{"compound": "orthorhombic V3Ru5", "space_group": "Pbam, No. 55", "method": "HSE06", "computed band gap [eV]": 0.00}
{"compound": "TaNb2C3", "space_group": "P4/nmm", "system": "(100) surface, 6.3 Å film", "method": "PBEsol", "computed band gap [eV]": 0.00}
{"compound": "orthorhombic ordered Sc0.8Ga0.2N", "space_group": "Immm, No. 71", "system": "(010) surface, thickness t = 8.9 Å", "method": "HSE06", "computed band gap [eV]": 1.66}
{"compound": "monoclinic germanium dioxide (GeO2)", "space_group": "C2/m, No. 12", "system": "(001) surface, thickness t = 6.0 Å", "method": "HISS", "computed band gap [eV]": 5.73, "experiment": "bulk GeO2 (rutile, P42/mnm): band gap 4.6 eV"}